Simulation summary

Calculations on cubic TiCa<sub>3</sub>BaAs<sub>4</sub> [P-43n] with r²SCAN yield a magnetization M of 0.00 Bohr magnetons per atom.

With r²SCAN+U+rVV10, we obtain for rhombohedral Ni<sub>2</sub>Fe<sub>6</sub>O<sub>15</sub>Te<sub>2</sub> [R32] a magnetization M of 0.00 Bohr magnetons per atom.

Calculations on orthorhombic Ni<sub>2</sub>NdSbO<sub>6</sub> [P2<sub>1</sub>2<sub>1</sub>2<sub>1</sub>] with r²SCAN+U+rVV10 (remark: 4f moments left out) yield a magnetization M of 0.00 Bohr magnetons per atom.

Calculations on ZnAl2SnO5 [P-3] with r²SCAN+rVV10 yield a magnetization M of 0.00 Bohr magnetons per atom.

With HSE06, we obtain for tetragonal ordered Ga<sub>0.75</sub>Al<sub>0.25</sub>N [I-42m] a magnetization M of 0.00 Bohr magnetons per atom.

With r²SCANh, we obtain for perovskite TaCeN<sub>3</sub> [Pnma] a magnetization M of 0.00 Bohr magnetons per atom.

Calculations on cubic FeI<sub>3</sub> [Fd-3m] with r²SCAN+U+rVV10 yield a magnetization M of 0.00 Bohr magnetons per atom.

With r²SCAN, we obtain for orthorhombic GaMgTlF<sub>6</sub> [Imma] a magnetization M of 0.00 Bohr magnetons per atom.

Calculations on hexagonal RuZn<sub>3</sub>O<sub>5</sub> [P6<sub>3</sub>/mmc] with r²SCAN (remark: the magnetic order is undecided) yield a magnetization M of 0.20 Bohr magnetons per atom.

With r²SCAN+U, we obtain for tetragonal FeAgKF<sub>6</sub> [I-4] (remark: the magnetic order is undecided) a magnetization M of 0.00 Bohr magnetons per atom.

With r²SCAN+rVV10, we obtain for tetragonal Ga<sub>2</sub>Ag<sub>3</sub>P<sub>3</sub> [P-4m2] a magnetization M of 0.00 Bohr magnetons per atom.

Calculations on tetragonal RhLaB [P4/nmm] with r²SCAN (remark: the magnetic order is undecided) yield a magnetization M of 0.18 Bohr magnetons per atom.